Simulation summary

PET-OMat-S (machine-learned potential) run on Mg₄BeSSe₄ [R3m] finished: stiffness matrix element C44 = 14.38 GPa, polycrystalline Poisson's ratio ν (Hill average) = 0.339, polycrystalline longitudinal sound velocity = 4.865 km s⁻¹, transverse wave speed cT in a polycrystalline solid = 2.401 km s⁻¹, Debye temperature from elastic constants = 277.4 K
SevenNet-0 (machine-learned potential) run on AgNb₂C [R3̄m] finished: stiffness matrix element C44 = 36.98 GPa, polycrystalline Poisson's ratio ν (Hill average) = 0.352, polycrystalline longitudinal sound velocity = 4.833 km s⁻¹, transverse wave speed cT in a polycrystalline solid = 2.308 km s⁻¹, Debye temperature from elastic constants = 307.6 K
PET-MAD-S 1.6 (machine-learned potential) run on Cu₃Ru [I4/mmm] finished: stiffness matrix element C44 = 102.9 GPa, polycrystalline Poisson's ratio ν (Hill average) = 0.355, polycrystalline longitudinal sound velocity = 5.051 km s⁻¹, transverse wave speed cT in a polycrystalline solid = 2.393 km s⁻¹, Debye temperature from elastic constants = 349.1 K
HSE06 run on TaRhCoCu [F-43m] finished: stiffness matrix element C44 = 127.4 GPa, polycrystalline Poisson's ratio ν (Hill average) = 0.354
MACE-MPA-0 (machine-learned potential) run on YPt5As [P4/mmm] finished: stiffness matrix element C44 = 51.37 GPa, polycrystalline Poisson's ratio ν (Hill average) = 0.366, polycrystalline longitudinal sound velocity = 4.033 km s⁻¹, transverse wave speed cT in a polycrystalline solid = 1.853 km s⁻¹, Debye temperature from elastic constants = 240.0 K
rigid-ion Morse (force field) run on Sc₄Ca₃O₉ [R3] finished: stiffness matrix element C44 = 39.90 GPa, polycrystalline Poisson's ratio ν (Hill average) = 0.325, polycrystalline longitudinal sound velocity = 8.030 km s⁻¹, transverse wave speed cT in a polycrystalline solid = 4.090 km s⁻¹, Debye temperature from elastic constants = 579.9 K
PET-MAD-S 1.6 (machine-learned potential) run on Mg₃GeN₃ [R3̄] finished: stiffness matrix element C44 = 53.79 GPa, polycrystalline Poisson's ratio ν (Hill average) = 0.099, polycrystalline longitudinal sound velocity = 6.396 km s⁻¹, transverse wave speed cT in a polycrystalline solid = 4.266 km s⁻¹, Debye temperature from elastic constants = 588.2 K
PET-OMat-S (machine-learned potential) run on GaPdSc [P6̄m2] finished: stiffness matrix element C44 = 30.54 GPa, polycrystalline Poisson's ratio ν (Hill average) = 0.339, polycrystalline longitudinal sound velocity = 4.522 km s⁻¹, transverse wave speed cT in a polycrystalline solid = 2.233 km s⁻¹, Debye temperature from elastic constants = 286.4 K
PET-OMat-S (machine-learned potential) run on Ga₂SrSi₂ [P3̄m1] (remark: doubtful: the cell is unstable against strain in DFT) finished: stiffness matrix element C44 = 6.66 GPa, polycrystalline Poisson's ratio ν (Hill average) = 0.370, polycrystalline longitudinal sound velocity = 4.057 km s⁻¹, transverse wave speed cT in a polycrystalline solid = 1.842 km s⁻¹, Debye temperature from elastic constants = 217.0 K
PET-MAD-S 1.6 (machine-learned potential) run on Al₃In₅P₈ [R3m] finished: stiffness matrix element C44 = 31.31 GPa, polycrystalline Poisson's ratio ν (Hill average) = 0.282, calculated Vickers hardness (empirical relation) = 5.382 GPa, polycrystalline longitudinal sound velocity = 5.453 km s⁻¹, transverse wave speed cT in a polycrystalline solid = 3.003 km s⁻¹, Debye temperature from elastic constants = 346.9 K
PET-OMat-S (machine-learned potential) run on GaPtV [P6₃/mmc] (remark: not the ground state) finished: stiffness matrix element C44 = 34.70 GPa, polycrystalline Poisson's ratio ν (Hill average) = 0.358, polycrystalline longitudinal sound velocity = 4.428 km s⁻¹, transverse wave speed cT in a polycrystalline solid = 2.082 km s⁻¹, Debye temperature from elastic constants = 284.3 K
MACE-MPA-0 (machine-learned potential) run on AgW₂Ta₂ [I4/mmm] (remark: doubtful: it relaxed to a cell whose proportions differ from the given one's by over 8%) finished: stiffness matrix element C44 = 70.34 GPa, polycrystalline Poisson's ratio ν (Hill average) = 0.347, polycrystalline longitudinal sound velocity = 4.189 km s⁻¹, transverse wave speed cT in a polycrystalline solid = 2.028 km s⁻¹, Debye temperature from elastic constants = 260.3 K